Simulation summary

crystal  symmetry  system  experiment  theory  conduction band minimum below the vacuum level [eV]
chalcostibite-type CuSbSe2(010) surface  -  6.1 Å thin film  CuSbSe2 (Pnma): electron affinity = 3.84 eV (hydrazine solution-processed film, from valence band edge plus gap)  r2SCAN meta-GGA  4.22
baddeleyite-type TiO2  P21/c  (001) surface, 7.4 Å film  TiO2 (rutile, P42/mnm): electron affinity = 3.9 eV (approximate)  DFT (PBE)  4.77
Ca2N2Zn(110) surface  I4/mmm  10.0 Å thin film  -  DFT (PBEsol)  2.64
ordered In0.6Al0.4P0.2As0.8(11-20) surface  R3m  8.4 Å thin film  -  DFT (PBE)  3.96